First-principles data

formula  symmetry  theory  remark  result
LiCo2Mn3O8  C2/m  r2SCAN meta-GGA  -  magnetic moment per atom 0.29 μB per atom
Ac$_{2}$MgZn$_{3}$Ge$_{4}$  P$\bar{4}$m2  r2SCAN+rVV10  -  rigidity modulus 34.4 GPa; modulus of elasticity in tension 89.1 GPa
Rb5In4I9  P-3m1  r2SCAN meta-GGA  -  atomic volume 47.2 Å³ per atom
TcCl2F2  I-42m  HSE06 hybrid DFT  -  calculated minimum direct band gap 2.86 eV
EuPd$_{3}$  Pm$\bar{3}$m  GGA-PBE  -  maximum local magnetic moment 6.45 Bohr magnetons; saturation magnetic polarisation J$_{s}$ 1.03 T; modulus of the electron spin polarization P(E$_{F}$) 77 %; energy of the lowest non-ferromagnetic order relative to the ferromagnetic state 5 meV per magnetic atom
Ta3CoB3  Cmcm  r2SCAN meta-GGA  -  magnetic moment per atom 0.00 μB per atom
NaSnSb  P6$_{3}$mc  GGA-PBE  -  atomic volume 32.7 Å³ per atom
ordered AgTe$_{0.5}$S$_{1.5}$  Cc  GGA-PBE  -  density 4.92 g cm⁻³; energy above the convex hull of competing phases 0 meV atom⁻¹; E$_{coh}$ 2.81 eV atom⁻¹
Rb$_{4}$Ti$_{3}$F$_{12}$  I4/mmm  r2SCAN+U  the magnetic order is undecided  magnetic moment per atom 0.11 μB per atom
(PCl3)(BrCl)  P1  r2SCAN+D4  -  atomic volume 31.9 Å³ per atom
RhIrTe$_{4}$  P$\bar{3}$m1  r2SCAN meta-GGA  -  magnetic moment per atom 0.00 μB per atom
BeB2O4  Pm  r2SCAN meta-GGA  -  incompressibility 175 GPa